{"formula": "Gd3CuO6", "sg": "P-1, #2", "xc": "r2SCAN+U", "formation energy [eV/atom]": -3.02}
{"formula": "ordered Cd0.5Zn0.5S (100) surface", "sg": "P-4m2, #115", "xc": "r2SCAN+rVV10", "electron affinity (semilocal DFT) [eV]": 4.30, "E_vac − E_VBM (semilocal DFT) [eV]": 6.22}
{"formula": "Bi17In6GaO36", "sg": "P1", "case": "(100) surface", "xc": "r2SCAN", "remark": "perhaps lowered by a distortion", "surface formation energy [J/m2]": 0.44}
{"formula": "Y3N2 (0001) surface", "sg": "R-3m, #166", "xc": "r2SCAN+D4", "surface formation energy [J/m2]": 1.12}